DFT results

We ran ωB97M-V//r2SCAN+rVV10 on the reaction ZrH* + F* + H2(g) → ZrH2* + HF(g) at the added Zr atom (originally bonded to 6 F) on β-ZrF4(100) with one added ZrF4 unit (in-plane supercell area: 1.54 nm2) (remark: not checked against measurements) and found that its reaction energy of the ligand's uptake is 1.75 eV. We ran RPBE//r2SCAN+rVV10 on the reaction Ga(C2H5)* + F* + Zn(C2H5)2(g) → Ga(C2H5)2* + ZnF(C2H5)(g) at the added Ga atom (originally bonded to 6 F) on GaF3(01-12) with an extra GaF3 formula unit (in-plane supercell area: 2.01 nm2) (remark: not checked against measurements) and found that its reaction energy of the ligand's uptake is -0.42 eV. When the reaction Zr(NMe3)* + NMe3(g) → Zr(NMe3)2* at the added Zr atom (originally bonded to 6 F) on β-ZrF4(100) with one added ZrF4 unit (in-plane supercell area: 1.54 nm2) is calculated with rev-vdW-DF2//r2SCAN+rVV10 (remark: not checked against measurements), the reaction energy of the ligand's uptake is -1.00 eV. When the reaction Al(dmae)2* + F* + Hdmae(g) → Al(dmae)3* + HF(g) (dmae = 2-dimethylaminoethoxide) at a top Al atom (originally bonded to 6 F) on (01-12) surface of α-AlF3 at its hexacoordinate site (in-plane supercell area: 1.92 nm2) is calculated with r2SCAN+rVV10 (remark: not checked against measurements; a state may be metastable; crowded by its periodic images), the reaction energy of the ligand's uptake is 0.24 eV. We ran r2SCAN+rVV10 on the reaction ZrCl2* + F* + SiCl4(g) → ZrCl3* + SiFCl3(g) at a top Zr atom (originally bonded to 6 F; already out on the surface, 6.4 Å from its lattice site) on ZrO2(-111) (monoclinic, fluorinated surface, 18.0 F/nm²) (rebuilt surface structure, A_cell = 1.33 nm²) (remark: not checked against measurements; the surface has many rebuilt forms, and lower ones may exist; the surface is metastable, as it has a lower form) and found that its reaction energy of the ligand's uptake is -0.29 eV. When the reaction Sn(OCH3)* + F* + Si(CH3)3(OCH3)(g) → Sn(OCH3)2* + SiF(CH3)3(g) at a top Sn atom (originally bonded to 5 O and 1 F) on fluorinated rutile SnO2(110) (9.3 F/nm²) (in-plane supercell area: 1.29 nm2) is calculated with HSE06-D3(BJ)//r2SCAN+rVV10 (remark: not checked against measurements; a state may be metastable; sensitive to the slab's thickness), the reaction energy of the ligand's uptake is 1.18 eV. We ran r2SCAN+rVV10 on the reaction Al(SCH3)2* + F* + CH3SH(g) → Al(SCH3)3* + HF(g) at a top Al atom (originally bonded to 3 O and 3 F) on fluorinated α-Al2O3(0001) with 15.3 F/nm² (in-plane supercell area: 1.37 nm2) (remark: not checked against measurements; a state may be metastable) and found that its reaction energy of the ligand's uptake is 2.03 eV.